Cu3HgTe2 in C2/m was studied in r²SCAN+rVV10, where its density equals 7.98 g/cm³, its signed distance to the hull of all other phases (positive above) equals 49 meV/atom, its cohesive energy (E_coh) equals 3.06 eV atom⁻¹ and its DOS at EF equals 0.29 per eV per atom.
Measurements on Cu (Fm-3m) find a work function of 4.48 eV (clean surface). The (331) surface of Cu in Fm-3m was studied in r²SCAN+rVV10, where its WF equals 4.53 eV.
LuCuTe2 in P3m1 was studied in r²SCANh, where its magnetic moment per atom equals 0.00 Bohr magnetons per atom.
Within HSE06, RbLiCdSe2 in I-4m2 is found to have a calculated direct band gap of 2.45 eV.
Within r2SCAN, Ti2MnBe (110) in Fm-3m (no spin) is found to have a WF of 4.25 eV.
Ga2SiSe in I-42d was studied in HSE06, where its calculated direct band gap equals 1.84 eV.
Within r2SCAN, PtAg3 in Pm-3m is found to have an intraband plasma energy at the r2SCAN level of 7.14 eV, a r2SCAN square-wire resistivity ρ (w = 8 nm, T = 300 K) of 16.6 uOhm cm, a phonon-limited resistivity at 77 K from the Ziman formula (r2SCAN) of 0.49 uOhm cm, a Drude relaxation time at 300 K (r2SCAN) of 36.5 fs, a phonon-limited temperature coefficient of resistivity α (r2SCAN, 300 K) of 0.350 % per K and a ratio of the largest to the smallest principal resistivity calculated with r2SCAN of 1.00.
The (130) surface of Tl2Mn3S6 in C2/m was studied in r2SCAN, where its WF equals 4.64 eV.